First-principles data

compound  space group  method  volume per atom [A^3/atom]
BiSbSe2Te  R3m  GGA-PBEsol  28.9